Simulation summary

Calculations on the W₂Ta₃C₅(010) surface (No. 71) (8.8 Å film) with MACE-MPA-0 (machine-learned potential) yield a γ_surf of 1.6 J/m2. Measurements on SiO2 (quartz, P3121) find a mean surface energy of 0.78 J/m² (powder). Calculations on the α-quartz SiO₂(0001) surface (No. 154) (9.1 Å film) with LDA (remark: doubtful: it includes the strain energy of another functional's geometry) yield a γ_surf of 2.5 J/m2. With r2SCAN+rVV10, we obtain for the (110) surface of LaY5Al4 (P4/mmm) (10.0 Å film) a γ_surf of 1.2 J/m2. Calculations on the (11-20) surface of BaFeO6I (P312) (5.2 Å film) with HSE06 (remark: not the ground state; doubtful: the cell isn't fully relaxed) yield a γ_surf of 1.1 J/m2. With PBEsol, we obtain for the (110) surface of Mg4Ag5Sn (P4/mmm) (4.8 Å film) a γ_surf of 0.8 J/m2. With PBEsol, we obtain for the (010) surface of Ag2HgSiS3Se (Cm) (11.8 Å film) a γ_surf of 0.3 J/m2. With AM05, we obtain for the PtRh₂(100) surface (No. 62) (5.4 Å film) (remark: doubtful: it includes the strain energy of another functional's geometry) a γ_surf of 2.9 J/m2. With LDA, we obtain for the NaCl-type AgF(001) surface (4.9 Å film) (remark: doubtful: it includes the strain energy of another functional's geometry) a γ_surf of 0.5 J/m2. With PBEsol, we obtain for the ZnLiNaSe₂(010) surface (No. 12) (8.1 Å film) a γ_surf of 0.5 J/m2. With r2SCAN, we obtain for the Ni₂RhBa₂(112̄0) surface (No. 166) (4.2 Å film) a γ_surf of 0.8 J/m2. Calculations on the MoW₂Ta(010) surface (No. 44) (4.5 Å film) with HSE06 (remark: doubtful: it includes the strain energy of another functional's geometry) yield a γ_surf of 3.3 J/m2. Calculations on the (010) surface of AgBi2S3Cl (P21/m) (6.0 Å film) with LAK (remark: doubtful: it includes the strain energy of another functional's geometry) yield a γ_surf of 0.5 J/m2. Calculations on the (10-10) surface of Cu5Si (P-62m) (11.4 Å film) with HSE12s (remark: doubtful: it includes the strain energy of another functional's geometry) yield a γ_surf of 1.3 J/m2. With LDA, we obtain for the (001) surface of Ca4Mg (I4/m) (10.0 Å film) (remark: doubtful: it includes the strain energy of another functional's geometry) a γ_surf of 0.6 J/m2. With MEAM (force field), we obtain for the (10-10) surface of Mn5Ni (P-62m) (3.7 Å film) a γ_surf of 1.6 J/m2. With PBEsol, we obtain for the CuAgCa₄N₂(110) surface (No. 38) (4.3 Å film) a γ_surf of 1.3 J/m2. With HISS, we obtain for the AlNi₂Mg(110) surface (No. 225) (6.2 Å film) (remark: doubtful: it includes the strain energy of another functional's geometry) a γ_surf of 1.5 J/m2. With PBEsol+SOC, we obtain for the UK₂O₄(001) surface (No. 139) (19.8 Å film) (remark: doubtful: it includes the strain energy of another functional's geometry) a γ_surf of 0.2 J/m2. With PBEsol, we obtain for the Au₂CuTe₄(001) surface (No. 12) (12.1 Å film) a γ_surf of 0.2 J/m2. With HSE06, we obtain for the Sn₄Pd₂Ir(112̄0) surface (No. 166) (10.5 Å film) (remark: doubtful: it includes the strain energy of another functional's geometry) a γ_surf of 1.1 J/m2. In experiments on Na (Im-3m), the mean surface energy is 0.28 J/m². Calculations on the (111) surface of Na (Im-3m) (14.5 Å film) with HSE06 (remark: doubtful: it includes the strain energy of another functional's geometry) yield a γ_surf of 0.3 J/m2. Calculations on the (101) surface of BaAl2Ge2 (I4/mmm) (16.1 Å film) with PBEsol yield a γ_surf of 0.8 J/m2. Calculations on the (010) surface of CsK2Br3 (Immm) (3.4 Å film) with PBEsol+D3(BJ) (remark: doubtful: it includes the strain energy of another functional's geometry) yield a γ_surf of 0.2 J/m2. Calculations on the AlZnAuSc(110) surface (No. 216) (6.8 Å film) with optB88-vdW (remark: doubtful: it includes the strain energy of another functional's geometry) yield a γ_surf of 1.2 J/m2. With LDA, we obtain for the TiPo(101̄0) surface (No. 194) (12.9 Å film) (remark: doubtful: it includes the strain energy of another functional's geometry) a γ_surf of 0.5 J/m2. With HSE06, we obtain for the (100) surface of Ta3Mo5 (I4/mmm) (6.7 Å film) (remark: doubtful: it includes the strain energy of another functional's geometry) a γ_surf of 3.3 J/m2. With r2SCAN, we obtain for the Zn₃Cu₂Au₃(101̄0) surface (No. 189) (12.1 Å film) a γ_surf of 1.1 J/m2. Calculations on the Sn₂SrRb₂Se₄(010) surface (No. 12) (8.4 Å film) with PET-OMat-S (machine-learned potential) yield a γ_surf of 0.2 J/m2. With PET-OMAD-S (machine-learned potential), we obtain for the Pt₆Y₂Si(0001) surface (No. 166) (11.5 Å film) a γ_surf of 1.0 J/m2. With r2SCAN+SOC, we obtain for the InPt₂Ti₂(100) surface (No. 127) (11.0 Å film) a γ_surf of 2.0 J/m2. Calculations on the Ni₃CoNb₂(101̄0) surface (No. 194) (12.3 Å film) with HISS (remark: doubtful: it includes the strain energy of another functional's geometry) yield a γ_surf of 2.3 J/m2. Calculations on the Y₂SbTe(110) surface (No. 123) (12.2 Å film) with PET-OMAD-S (machine-learned potential) yield a γ_surf of 0.5 J/m2.